First-principles data

Zr2CuSi4 (001) (Cmcm, No. 63), film thickness 9.2 Å by DFT (PBEsol) → N(E) within ~0.2 eV of EF 0.479 states/eV per atom
CaMg3 (P6_3/mmc, No. 194) by HISS → N(E) within ~0.2 eV of EF 0.465 states/eV per atom
PdAu4Ag3 (100) (I4/mmm, No. 139), film thickness 10.1 Å by DFT (r2SCAN) → N(E) within ~0.2 eV of EF 0.244 states/eV per atom
Co3Ni (100) (Pmmn, No. 59), film thickness 6.0 Å by HSE12s (remark: doubtful: the cells may be in different spin or electronic states, so their differences needn't come from the stated change) → N(E) within ~0.2 eV of EF 0.218 states/eV per atom, spin polarization near the Fermi level 9.19 %, highest spin magnetic moment among all atomic sites 2.351 Bohr magnetons
Heusler Rh2CuSn (Fm-3m), (110) surface, 8.7 Å film by r²SCAN+SOC → N(E) within ~0.2 eV of EF 0.685 states/eV per atom
BaMgZn2Ga2 (P-3m1), (11-20) surface, 8.8 Å film by r²SCAN+SOC → N(E) within ~0.2 eV of EF 0.502 states/eV per atom
MgSc2Ni (110) (P4/mmm, No. 123), film thickness 4.5 Å by DFT (PBEsol) → N(E) within ~0.2 eV of EF 1.021 states/eV per atom
RhTeS2 (R-3m), (11-20) surface, 8.8 Å film by DFT (PBEsol) → N(E) within ~0.2 eV of EF 0.315 states/eV per atom
Au5Cu2 (C2/c), (001) surface, 10.9 Å film by hybrid DFT (HSE06) (remark: doubtful: the cells may differ in a second way, such as a distortion that only some of them made, so their differences needn't come from the stated change) → N(E) within ~0.2 eV of EF 0.208 states/eV per atom
PtCuAl3 (P3m1, No. 156) by DFT (PBEsol) → N(E) within ~0.2 eV of EF 0.202 states/eV per atom, G_VRH 74.81 GPa, Hill Young's modulus EH 189.4 GPa, single-crystal elastic constant C11 220.6 GPa, single-crystal elastic constant C12 92.67 GPa, single-crystal elastic constant C13 71.51 GPa
ZrGe3, (001) thin film, thickness ≈ 10 Å, Hf substituted for the outermost Zr by DFT (LDA) (remark: doubtful) → N(E) within ~0.2 eV of EF 0.429 states/eV per atom
VTlF2 (11-20) (R-3m, No. 166), film thickness 4.9 Å by hybrid DFT (HSE06) → N(E) within ~0.2 eV of EF 0.243 states/eV per atom, spin polarization near the Fermi level 51.30 %, highest spin magnetic moment among all atomic sites 2.430 Bohr magnetons
Ta2AlC MAX phase (11-20), film thickness 7.7 Å by DFT (r2SCAN) → N(E) within ~0.2 eV of EF 0.589 states/eV per atom
LaNi2Al5 (Immm), (010) surface, 10.5 Å film by HSE12s+SOC → N(E) within ~0.2 eV of EF 0.336 states/eV per atom
NbZnGa (100) (P4/nmm, No. 129), film thickness 9.2 Å by optB86b-vdW → N(E) within ~0.2 eV of EF 0.597 states/eV per atom
Ca5Mg4Al (P4/mmm) by MS0 → N(E) within ~0.2 eV of EF 0.713 states/eV per atom
TiNbWAl (110) (P4mm, No. 99), film thickness 11.5 Å by r²SCAN+D3(BJ)-ATM → N(E) within ~0.2 eV of EF 0.683 states/eV per atom
SrIr4Ga2Ge4, (001) thin film, film thickness ~9 Å, plane indexed on the ordered lattice, Pb replacing the outermost Ge atoms by mBEEF → N(E) within ~0.2 eV of EF 0.386 states/eV per atom
Ru2Co2NiAl5, (11-20) thin film, roughly 8 angstroms thick, using the ordered phase's crystallographic axes by DFT (r2SCAN) → N(E) within ~0.2 eV of EF 0.616 states/eV per atom
Cu3Sn (0001) (P6_3/mmc, No. 194), film thickness 8.5 Å by DFT (r2SCAN) → N(E) within ~0.2 eV of EF 0.270 states/eV per atom
MgZrPdAg (F-43m), (110) surface, 4.6 Å film by hybrid DFT (HSE06) → N(E) within ~0.2 eV of EF 0.764 states/eV per atom
BaRhPdSb2 (P4/nmm), (100) surface, 9.4 Å film by r²SCAN+D3(BJ)+SOC → N(E) within ~0.2 eV of EF 0.676 states/eV per atom
Ni3Cu2Ga (P-3m1), (11-20) surface, 7.9 Å film by HSE12s → N(E) within ~0.2 eV of EF 0.249 states/eV per atom
Y3AgZn2 (110) (P4/mmm, No. 123), film thickness 5.0 Å by hybrid DFT (HSE06) → N(E) within ~0.2 eV of EF 1.042 states/eV per atom
PtSn4-type IrSn4 (010), film thickness 17.2 Å by DFT (PBEsol) (remark: doubtful) → N(E) within ~0.2 eV of EF 0.447 states/eV per atom
Sc3Pd2Cu (P-3m1), (10-10) surface, 8.0 Å film by r²SCAN+SOC → N(E) within ~0.2 eV of EF 0.729 states/eV per atom
ZrRu2Si2 (100) (I4/mmm, No. 139), film thickness 6.1 Å by r²SCAN+SOC → N(E) within ~0.2 eV of EF 0.608 states/eV per atom
NiGe (001) (P4/nmm, No. 129), film thickness 14.4 Å by hybrid DFT (HSE06) (remark: doubtful) → N(E) within ~0.2 eV of EF 0.413 states/eV per atom
ScCuIn (P6_3/mmc, No. 194) by DFT (r2SCAN) → N(E) within ~0.2 eV of EF 0.694 states/eV per atom
SrPdIn (001) (Pnma, No. 62), film thickness 8.5 Å by vdW-DF-cx → N(E) within ~0.2 eV of EF 0.620 states/eV per atom
TaNb6Mo2 (C2/m, No. 12) by r²SCAN+SOC → N(E) within ~0.2 eV of EF 1.039 states/eV per atom
Tb2Co2Al (Immm), (100) surface, 6.0 Å film by DFT (PBEsol) → N(E) within ~0.2 eV of EF 3.320 states/eV per atom, spin polarization near the Fermi level -80.12 %, highest spin magnetic moment among all atomic sites 5.975 Bohr magnetons